First-principles data

Task: estimate the DFT-HSE06 result for Mg2Be3S4Se (Imm2, No. 44).
Answer: computed Eg 3.37 eV

Task: estimate the DFT-PBEsol result for scheelite-type NaO4I (I41/a) (+1% biaxial strain in the (001) plane, other dimensions held).
Answer: computed minimum vertical band gap 1.871 eV